We ran PBEsol on a 2D slab of O8 Sn3 V2 (strained +2.4% along both in-plane axes) and found that its electron effective mass m* is 1.25 m₀.
When Ge3 N8 Zr3 (R3, rhombohedral) is calculated with PET-MAD-S 1.6 (machine-learned potential), the Voigt–Reuss–Hill shear modulus is 71.38 GPa, the E_Hill is 179.4 GPa, the elastic constant C11 is 222.1 GPa, the elastic constant C12 is 68.98 GPa, the elastic constant C13 is 61.40 GPa and the elastic constant C33 is 280.7 GPa.
We ran HSE06 on ordered Sc0.5In0.5N (P3m1, trigonal) and found that its calculated bandgap energy is 2.51 eV.
When a sheet of MoReSe4 (+1.6% uniaxial strain in its plane, at right angles to a shortest lattice vector) is calculated with PBE, the in-plane strain perpendicular to the loading direction is -0.315 %.
When Hf3 N6 Nb2 W1 (Cmmm, orthorhombic) is calculated with PBE (remark: doubtful: it includes the strain energy of another functional's geometry), the enthalpy of formation is -1.17 eV/atom.
We ran PBEsol on ordered Hf0.5Zr0.5O2 (Pmmn, orthorhombic) and found that its calculated minimum direct band gap is 4.152 eV.
We ran PBE on marcasite FeTe2 (Pnnm) and found that its D(E) averaged from about 0.2 eV below to about 0.2 eV above EF is 0.106 states/eV per atom.
We ran SCAN on β-silver telluride (P2_1/c, monoclinic) (biaxially strained by -0.8% in the (010) plane) and found that its calculated bandgap energy is 0.00 eV. In experiments on unstrained Ag2Te (P21/c), the band gap is 0.06 eV.
We ran PET-OMAD-S (machine-learned potential) on sodium oxide (Pn-3m, cubic) and found that its lowest optical phonon frequency at Γ (imaginary shown as negative) is 13.75 cm⁻¹.
When Hg2Mg2SeSTe2 (Pmm2) is calculated with PW91, the enthalpy of formation is -0.69 eV/atom.
When ordered NaBr0.25Cl0.75 (Pm-3m, cubic) (biaxially strained by +3% in the (001) plane) is calculated with r2SCAN+D3(BJ), the ΔE vs. the undeformed cell is 11.69 meV/atom and the average in-plane stress (tensile positive) is 2.011 GPa.
We ran HSE06 on Mg2STe (P3m1) and found that its calculated minimum direct band gap is 2.376 eV.